First-principles data

Compound & Symmetry & Case & Theory & Result \\
\hline
α-Al2O3 & R-3c & Ga on Al's site next to a vacancy of O, charge -1, spin 1/2, about C1 symmetry, nucleus: Al with 5 O at 1.87 to 2.02 Å, 2.59 Å from the atom with the most spin & r²SCAN on HSE06 geometries & aluminum-27 nuclear quadrupole coupling eQV_zz/h -7.86 MHz; ∫(ρ↑ − ρ↓) dV over the atom's Voronoi cell 0.243 electrons \\
wurtzite AlN & - & substitutional zinc impurity at the aluminum site next to a substitutional zirconium impurity at the aluminum site, charge -1, spin 1/2, about Cs symmetry, nucleus: Al with 4 N at 1.82 to 1.90 Å, 3.14 Å from the atom with the most spin, mean of 2 alike & hybrid DFT (HSE06) & aluminum-27 nuclear quadrupole coupling eQV_zz/h 3.69 MHz; asymmetry parameter of the electric-field-gradient (EFG) tensor 0.55; ∫(ρ↑ − ρ↓) dV over the atom's Voronoi cell 0.007 electrons; net p-electron spin within the atom's projector augmented-wave sphere 0.001 electrons \\